Simulation summary

When Sr2Ag2CuO2Se2 (space group I4/mmm, tetragonal) is calculated with PBEsol, the atomic volume is 17.6 Å³/atom.

We ran r²SCAN on Au5AsS4 (space group P-1) and found that its atomic volume is 20.6 Å³/atom.